Calculated properties

Q: What does WC give for rhombohedral V2SrBa2O8 in R-3m, rhombohedral?
A: The directionally averaged hole effective mass (harmonic mean) is 2.362 mₑ.

Q: What does r²SCAN+rVV10 give for cubic Al4Mn3YO12 in Im-3, cubic (remark: not the ground state)?
A: The directionally averaged hole effective mass (harmonic mean) is 3.163 mₑ and the largest local magnetic moment (spin contribution) is 3.469 μB.

Task: estimate the TM result for orthorhombic CuScSrSeTe2 in Cmcm, orthorhombic.
Answer: directionally averaged hole effective mass (harmonic mean) 0.328 mₑ

Q: What does MS1 give for monoclinic PtZrSSe3 in Pm, monoclinic?
A: The directionally averaged hole effective mass (harmonic mean) is 0.586 mₑ.

Task: estimate the DFT (PBEsol) result for orthorhombic Au2CsP in Cmcm, orthorhombic.
Answer: directionally averaged hole effective mass (harmonic mean) 0.567 mₑ

Q: What does DFT (LDA) give for monoclinic ordered InCl0.6I0.4 in C2/m, monoclinic?
A: The directionally averaged hole effective mass (harmonic mean) is 0.384 mₑ.

Q: What does OFR2 give for cubic ordered NbCoSi0.75Ge0.25 in P-43m, cubic?
A: The directionally averaged hole effective mass (harmonic mean) is 0.566 mₑ and the enthalpy of mixing ΔH_mix from the F-43m end members NbCoGe and NbCoSi is 0.281 meV atom⁻¹.

Q: What does r²SCAN+rVV10 give for TlNiGaF6 in P312 (remark: doubtful)?
A: The directionally averaged hole effective mass (harmonic mean) is 8.228 mₑ.

Task: estimate the r²SCAN+rVV10 result for an ultrathin sheet of rhombohedral MgPSe3 in R-3, rhombohedral (1 layer).
Answer: directionally averaged hole effective mass (harmonic mean) 0.550 mₑ

Task: estimate the DFT (r2SCAN) result for monoclinic Zn5MgO6 in C2/m, monoclinic (remark: doubtful).
Answer: directionally averaged hole effective mass (harmonic mean) 0.835 mₑ

Task: estimate the hybrid DFT (HSE06) result for triclinic ordered KInAs0.5P0.5 in P-1, triclinic.
Answer: directionally averaged hole effective mass (harmonic mean) 0.775 mₑ and enthalpy of mixing ΔH_mix from the C2/m end members KInP and KInAs 1.169 meV atom⁻¹

Q: What does DFT (PBEsol) give for triclinic Ti2AgLi3K4S8 in P1, triclinic (remark: doubtful: the gap is so narrow that the bands may be inverted)?
A: The directionally averaged hole effective mass (harmonic mean) is 1.610 mₑ.